DFT results

a 4-atom W cluster on α-cristobalite SiO2(101) with 4.9 NH2 per nm², unreacted with the surface by GGA-PBEsol (remark: the same calculation in r2SCAN+rVV10 missed its lab check; may include a change of the surface itself; rests on an intact structure that is metastable against reacting with the surface; the surface is metastable, as it has a lower form; the flat form isn't level) → energy of the heaped or upright form less the flat-lying form 0.72 eV
single H2O inserted as an intact molecule or an OH pair into an a-InGaZnO4 model cooled at 270 K/ps, at a site beside a void where it rests at charge 0 as two hydroxyls, with O bonded to Ga at 1.88 Å, In at 2.14 Å, and O bonded to Ga at 1.90 Å, In at 2.24 Å by HSE06 hybrid DFT (remark: a learned potential made the glass; not checked against measurements, and a related check on crystals missed; one site in one model; includes a lasting rearrangement of the glass) → total energy of the two-hydroxyl configuration minus that of the molecular configuration -0.43 eV
MoO adsorbed on Mo(110) precovered with 10.7 O per nm², 1.12 nm² cell by r²SCAN+rVV10//rev-vdW-DF2 (remark: the same calculation in rev-vdW-DF2 missed its lab check on clean surfaces; the layer rearranges into a higher form than its reference, and a lower one may exist; an adsorbed state may be short-lived; the layer has a lower arrangement that the search missed) → energy of formation from Mo(s), H2O(g) and H2(g) 0.77 eV, adsorption energy penalty vs. the clean surface (positive = weaker binding) 1.06 eV
regular O site near the interface between amorphous InGa3Zn2O8 and amorphous Al2O3 on top of it, 0.7 Å into the amorphous Al2O3 from interface 1, total charge +1, reaction: O-H → H on another O, sought towards the channel's middle by r2SCAN meta-GGA (remark: one path at one site in one model; not checked against measurements) → activation energy of the reverse reaction 1.49 eV